DFT results

Within LDA, cubic NpB12(001) surface (Fm-3m, cubic) (7.4 Å slab) (remark: doubtful: it includes the strain energy of another functional's geometry) is found to have a surface energy of 4.20 J/m2.
Within PBEsol+SOC, As_S in rhombohedral LaSAt (R-3m, rhombohedral) (1/8 substitution) (remark: doubtful: the moment doesn't fit the electron count, so bands are partly filled on this k-mesh) is found to have a total spin magnetic moment of the cell of 0.887 Bohr magnetons, a largest local magnetic moment (spin contribution) of 0.207 Bohr magnetons and a magnitude of the largest atomic orbital magnetic moment of 0.022 Bohr magnetons.
Ti_Bi (next to 3 S and 3 Te) in rhombohedral Bi2S2Te (R3m, rhombohedral) (1/14 substitution) was studied in vdW-DF2 (remark: doubtful: the moment doesn't fit the electron count, so bands are partly filled on this k-mesh), where its theoretical widest DOS gap near the Fermi level EF equals 0.626 eV and its theoretical HOMO-LUMO energy gap ΔEHL equals 0.000 eV.
orthorhombic GeSiCSn(010) surface (Pmm2, orthorhombic) (13.2 Å slab) was studied in HSE12s (remark: doubtful: it includes the strain energy of another functional's geometry), where its surface energy equals 1.18 J/m2.
Within r2SCAN-L, cubic CsRbInBiI6 (F-43m, cubic) is found to have an average electron effective mass of 0.12 m0.
Within r²SCAN, Au_Mo in A15 Mo3Ge (1/24 substitution) is found to have a mean density of states in a window of roughly ±0.4 eV centred on EF of 0.529 states/eV per atom.
Within PBEsol, V_As^{×} in hexagonal LiBeAs (P63mc, hexagonal) (72-atom simulation cell) is found to have a total spin magnetic moment of the cell of 1 Bohr magnetons and a largest local magnetic moment (spin contribution) of 0.092 Bohr magnetons.
V_Te^{×} (next to 2 Pb and 4 Sn) in triclinic PbSnSTe (P-1, triclinic) (32-atom simulation cell) was studied in PBEsol, where its theoretical HOMO-LUMO energy gap ΔEHL equals 0.000 eV.
Within PBEsol, the (001) surface of PtN2 (Pa-3) (4.8 Å film) (remark: doubtful: the cell's symmetry or starting geometry may have kept it from a lower structure) is found to have a surface energy of -0.12 J/m2.
Ni5SiSeS (Cmcm) was studied in rev-vdW-DF2, where its mean density of states in a window of roughly ±0.4 eV centred on EF equals 0.582 states/eV per atom and its mixing enthalpy with respect to I4/mmm Ni5SiSe2 and I4/mmm Ni5SiS2 equals -0.685 meV per atom.
The (100) surface of Sr3Al2Sn2 (Immm) (11.1 Å film) was studied in HSE12s, where its theoretical energy band gap equals 0.00 eV.
Within mTASK, a two-dimensional structure of monoclinic Hf2SnS4Se2 (Cm, monoclinic) (1 ML) (remark: doubtful) is found to have an E_vac − E_VBM of 6.49 eV.